First-principles data

Cd1 Mg3 Te4 (P-43m), iridium incorporated on the cadmium sublattice (IrCd), chemically ordered alloy
functional: DD-RSH-CAM
nearest-neighbour distance d_NN of Ir (neighbour: Te), charge +2: 2.53 Å
displacement of Ir from the lattice site in charge state +2: 0.10 Å
nearest-neighbour distance d_NN of Ir (neighbour: Te), charge -1: 2.66 Å
displacement of Ir from the lattice site in charge state -1: 0.30 Å